Task: estimate the PBE result for CsYMoWO8 in P3m1.
Answer: density 3.852 g/cm3, average distance from each atom to its closest neighbor 1.950 angstrom, cell parameter a 6.069 angstrom, c-axis length 8.509 angstrom and average Y-site bond length (6 nearest neighbors) 2.256 angstrom

Task: estimate the PBE result for Ni2CoMnB2 in Fmm2.
Answer: density 7.834 g/cm3, average distance from each atom to its closest neighbor 2.133 angstrom, cell parameter a 4.201 angstrom, lattice constant b 7.256 angstrom, c-axis length 7.034 angstrom and average Mn-site bond length (15 nearest neighbors) 2.487 angstrom

Task: estimate the r2SCAN result for AlYIn2N4 in P1.
Answer: density 5.668 g/cm3, average distance from each atom to its closest neighbor 2.011 angstrom, cell parameter a 5.951 angstrom, lattice constant b 5.968 angstrom and c-axis length 6.985 angstrom

Task: estimate the PBEsol result for SnCs2SiO4 in P-3m1.
Answer: density 6.058 g/cm3, average distance from each atom to its closest neighbor 2.393 angstrom, cell parameter a 3.403 angstrom, c-axis length 13.03 angstrom and average Sn-site bond length (6 nearest neighbors) 2.258 angstrom

Q: What does r2SCAN give for Cu2CaP2 in I4/mmm?
A: The density is 4.898 g/cm3, the average distance from each atom to its closest neighbor is 2.482 angstrom, the cell parameter a is 4.000 angstrom, the c-axis length is 9.707 angstrom and the average Cu-site bond length (4 nearest neighbors) is 2.372 angstrom.

Q: What does PBEsol give for MoZrN2 in P-6m2?
A: The density is 8.362 g/cm3, the average distance from each atom to its closest neighbor is 2.177 angstrom, the cell parameter a is 2.978 angstrom, the c-axis length is 5.565 angstrom and the average Zr-site bond length (6 nearest neighbors) is 2.287 angstrom.

Task: estimate the PBEsol result for GaInPSb in P3m1.
Answer: density 5.190 g/cm3, average distance from each atom to its closest neighbor 2.551 angstrom, cell parameter a 4.198 angstrom, c-axis length 7.071 angstrom and average P-site bond length (4 nearest neighbors) 2.513 angstrom

Q: What does PBEsol give for In3GaN4 in P-43m?
A: The density is 6.814 g/cm3, the average distance from each atom to its closest neighbor is 2.041 angstrom, the cell parameter a is 4.857 angstrom and the average N-site bond length (4 nearest neighbors) is 2.106 angstrom.

Task: estimate the PBEsol result for Hf2N2S in Immm.
Answer: density 8.555 g/cm3, average distance from each atom to its closest neighbor 2.213 angstrom, cell parameter a 3.477 angstrom, lattice constant b 4.111 angstrom, c-axis length 11.33 angstrom and smallest separation between any hafnium atom and another atom 2.109 angstrom

Q: What does PBEsol give for Zr2FeNaO6 in Amm2 (remark: not the ground state)?
A: The density is 4.283 g/cm3, the average distance from each atom to its closest neighbor is 2.010 angstrom, the cell parameter a is 8.096 angstrom, the lattice constant b is 5.612 angstrom, the c-axis length is 6.098 angstrom and the average Na-site bond length (7 nearest neighbors) is 2.738 angstrom.

Q: What does PBE give for kagome Sn6Mn6Lu (collinear AFM, moments changing sign from one (10-11) plane to the next)?
A: The density is 8.495 g/cm3 and the average distance from each atom to its closest neighbor is 2.793 angstrom.

Q: What does PBE give for CaMgCuS3 in P-62m?
A: The density is 2.948 g/cm3, the average distance from each atom to its closest neighbor is 2.398 angstrom, the cell parameter a is 6.324 angstrom and the c-axis length is 7.288 angstrom.